compound & space group & system & theory & remark & result \\
\hline
β-phase ZrF$_{4}$(100) & - & reaction ZrI2* + 2 F* → Zr vacancy + ZrF2I2(g) at a top Zr atom (originally bonded to 6 F), 1.54 nm² surface cell & rev-vdW-DF2//r2SCAN+rVV10 & not checked against measurements & energy to desorb the etch product 2.33 eV \\
amorphous InGaZnO$_{4}$ with a low mass density of 4.75 g cm⁻³ & - & O atom (neighbours Zn at 1.79 Å (which has 3 O), Ga at 1.87 Å (4 O), In at 2.39 Å (6 O); 3.52 Å from the defect) at an O vacancy (charge +1; the missing O was bonded to 1 In, 1 Ga and 2 Zn; nearest metals Zn at 2.1 Å, Ga at 2.2 Å, In at 2.4 Å, Zn at 2.9 Å and Zn at 2.9 Å) & LAK on r2SCAN geometries & not checked against measurements; a learned potential made the glass; this form is never the stable one in HSE06 & isotropic hyperfine interaction constant of the ¹⁷O nucleus -23.2 MHz; oxygen-17 principal hyperfine parameter A of smallest magnitude -14.6 MHz; intermediate-magnitude ¹⁷O A-tensor principal component -14.9 MHz; largest-magnitude principal value of the ¹⁷O hyperfine tensor -40.0 MHz \\
Si dangling bond back-bonded to three Si atoms near the HfSiO$_{4}$/Si(001) interface & - & 0.6 Å into the Si from interface 1, the upper (001) face of Si against HfSiO4, total charge 0, reaction: Si• + H2 → Si-H + H & DFT (r2SCAN) & one path at one site in one model; the released atom ends up bonded, not free; the same calculation in HSE06 missed its lab check & ΔE‡ (forward) 1.04 eV \\
CO on Ir(211) & - & - & RPBE//rev-vdW-DF2 & the same calculation in rev-vdW-DF2 missed its lab check on binding energies & harmonic free energy of adsorption at 10 Pa and 200 °C -0.99 eV; harmonic free energy of adsorption at 10 Pa and 300 °C -0.77 eV; harmonic free energy of adsorption at 10 Pa and 400 °C -0.54 eV \\
gas-phase reaction CHF3 → CHF2 + F & - & - & RPBE//PBE0-D3(BJ) & not checked against measurements & molar reaction enthalpy at 298 K 498.3 kJ mol⁻¹ \\
the gas-phase dissociative electron attachment e⁻ + RuF2Cl2 → RuFCl2 + F⁻ & - & - & r2SCAN-D4//ωB97X-D3(BJ) & not checked against measurements; a ground state's spin is unsure & 0 K thermochemical threshold energy 0.11 eV \\
addition VOCl$_{3}$(g) + N$_{2}$H$_{4}$(g) → V(NH$_{2}$NH)(OH)Cl$_{3}$(g) & - & - & transition-state theory with Eckart tunneling on CCSD(T)//ωB97X-D3(BJ) & not checked against measurements; may be far slower at low pressure; its basis overbinds saddles with such heavy atoms, so the barrier is probably too low & log10(k$_{∞}$/cm³ molecule⁻¹ s⁻¹) at 100 °C -27.0; log10(k$_{∞}$/cm³ molecule⁻¹ s⁻¹) at 200 °C -24.6; log10(k$_{∞}$/cm³ molecule⁻¹ s⁻¹) at 300 °C -23.0; log10(k$_{∞}$/cm³ molecule⁻¹ s⁻¹) at 400 °C -21.7 \\
anatase TiO$_{2}$ with 6 Ti replaced by Hf in a supercell of 8 formula units & - & single quasirandom supercell with C2/m symmetry at zero stress & r2SCAN+rVV10 & not checked against measurements & average bond length d$_{av}$ of Ti 1.973 Å; ECoN(Ti) 5.9; average bond length d$_{av}$ of Hf 2.067 Å; ECoN(Hf) 5.9 \\
oxidation of the Ge–Si bond in the SiGe cluster model Ge(OH)$_{2}$F-SiH$_{3}$ by HO$_{2}$⁻ in water & - & 3 additional explicit water molecules, 1 M etchant, stepwise oxidation & r2SCAN-D4/SMD//B3LYP-D4 & this method missed its lab check & Gibbs energy of the fourth transition state relative to the separated reactants (Si-O forms and 2 H transfers, 25 °C) -28.5 kJ/mol; Gibbs energy of the fourth intermediate relative to the separated reactants (with the bond broken and nothing in its place, 25 °C) -49.0 kJ/mol; Gibbs energy of the fifth transition state relative to the separated reactants (Si-O breaks and H transfer, 25 °C) -45.3 kJ/mol; Gibbs energy of the fifth intermediate relative to the separated reactants (with the bond broken and nothing in its place, 25 °C) -85.0 kJ/mol; Gibbs energy of the sixth transition state relative to the separated reactants (Ge-O forms, O-O breaks and H transfer, 25 °C) -50.0 kJ/mol; free energy of the product complex with respect to the isolated reactants at 25 °C -483.8 kJ mol⁻¹ \\
P63mc GaN containing 1.2×10²¹ cm⁻³ of S_N substitutional defects (2.78% of N sites) & - & periodic charge-neutral doping, pristine r2SCAN lattice constants, SOC not included & TASK on r2SCAN geometries & not checked against measurements & Fermi energy above the conduction band edge for jellium doping of the pure host to the same electron density 1.334 eV \\
zinc blende GaN with Ca on 8.33% of the cation sites and Si on 8.33% of the cation sites & - & stress-free, one quasi-random Ga40Ca4Si4N48 cell & r2SCAN+rVV10 & not checked against measurements & energy relative to the wurtzite-type (B4) structure -4.2 meV per formula unit \\
CaSi$_{2}$ & R$\bar{3}$m, rhombohedral & Ca interstitial & PBEsol + transition-state theory with r2SCAN vibrations & the same calculation in r2SCAN missed its lab check on diffusion in compounds & log10 D$_{defect}$ (cm²/s) at 300 °C, in-plane (⊥ c) -5.7 \\